Calculated properties

atomic H adsorbed on Al-terminated D023-ZrAl3(110) was studied in rev-vdW-DF2, where its nearest surface Al distance from adsorbate H equals 1.80 Å.